{"formula": "Sr6Te2S3Se", "sg": "C2", "xc": "r2SCAN+D4", "computed smallest direct gap [eV]": 2.787}
{"formula": "MgZn5S3Se3", "sg": "P3m1", "xc": "PET-OMat-S (machine-learned potential)", "elastic constant C44 [GPa]": 23.51, "Poisson's ratio (Hill average)": 0.299, "longitudinal speed of sound in a polycrystal [km/s]": 4.771, "transverse speed of sound in a polycrystal [km/s]": 2.556, "elastic Debye temperature [K]": 301.6}
{"formula": "LiNCO", "sg": "Cmcm", "xc": "r2SCAN+D3(BJ)", "lowest optical phonon at the zone centre (negative if imaginary) [cm⁻¹]": 80.99}
{"formula": "WPt2Cu", "sg": "Pmmm", "xc": "PBEsol", "remark": "without LO-TO splitting", "highest zone-center phonon [cm-1]": 204}